clean InN(000-1) surface with indium adatoms in a (2×2) arrangement, reaction SiH4(g) → SiH3* + H* (dissociative adsorption; SiH3 goes to the N rest atom and H to the In adatom) at an adatom and the nearest rest atom (bare In and bare N), 1.30 nm² cell; r²SCAN+rVV10; d(Si–N) at the TS (bond formed) 1.89 Å; d(H–In) at the TS (bond formed) 2.43 Å; R(Si-H) in the transition-state geometry, bond broken 1.58 Å; lower bound on ν_imag at the transition state 63 cm^-1